Within rev-vdW-DF2, the band of the Si-O stretch of OH bonded to Si (the higher in wavenumber of 2 such; one mode per cell) at the reacting site before the step O-H* + O-HfCl3* → (O)2HfCl2* + HCl (earlier: HfCl4 binds at O-H and loses Cl as HCl) on amorphous SiO2 with 4.1 OH per nm² (1.5 nm² cell) (remark: not checked against measurements; one small patch, and a learned potential made the glass) is found to have an out-of-plane IR intensity per cell of 10 km/mol.